Simulation summary

Within DFT (r2SCAN), Ag1 F6 Si1 [P-1] is found to have a stiffness matrix element C45 of 5.2 GPa, a stiffness matrix element C46 of -13.0 GPa and a stiffness matrix element C56 of -16.2 GPa.

Te [P63mc] was studied in r2SCAN+rVV10 shifted to the HSE06 gap, where its index of refraction at 589 nm for light polarized perpendicular to the c-axis equals 3.89 and its index of refraction along c at a wavelength of 589 nm equals 4.87. Measurements on Te (P3121) find a refractive index of 6.2483 (at 10600 nm, along c). Measurements on Te (trigonal, P3121) find a refractive index of 4.9 (single crystal, in the basal plane, approximate, over 4 to 8 um).

Within r2SCAN+rVV10, ordered TlI0.6Br0.4 [C2/m] is found to have a Tl 6s orbital occupancy per atom of 2.0, an occupied Tl 6s band center relative to the valence band maximum of -4.15 eV, a Tl 6p orbital occupancy per atom of 0.9, an I 5p orbital occupancy per atom of 5.2, an occupied I 5p band center relative to the valence band maximum of -1.68 eV and a Br 4p orbital occupancy per atom of 5.4.

Within DFT (r2SCAN), Ga3 In2 Sn1 [C2/c] is found to have an In-site Vzz of 2.88 ×10²¹ V/m², an indium electric field gradient (EFG) asymmetry parameter of 0.56, an absolute value of the nuclear quadrupole coupling constant of indium of 53.8 MHz, a highest zero-field quadrupole resonance frequency of the In nuclei of 8.73 MHz, a Sn-site Vzz of 5.13 ×10²¹ V/m² and a tin electric field gradient (EFG) asymmetry parameter of 0.53.

Ba12IrAg6 [R-3] was studied in DFT (r2SCAN), where its Ba 5p orbital occupancy per atom equals 6.0, its occupied Ba 5p band centre relative to EF equals -14.60 eV, its Ir 5d orbital occupancy per atom equals 8.9, its occupied Ir 5d band centre relative to EF equals -2.22 eV, its Ag 4d orbital occupancy per atom equals 9.9 and its occupied Ag 4d band centre relative to EF equals -5.12 eV.

ordered Sb2Se2.625S0.375 [P-1] was studied in r2SCAN+rVV10, where its electron band mass equals 0.42 m0.

C8H7CuF3N4O4S [Cc] was studied in r2SCAN+rVV10, where its electron effective mass along the c axis equals 2.3 m0 and its electron effective mass along the b axis equals 46 m0.

Ce2 Sc3 Si4 [Pnma] was studied in DFT (r2SCAN), where its Si 3p orbital occupancy per atom equals 3.1 and its occupied Si 3p band centre relative to EF equals -2.40 eV.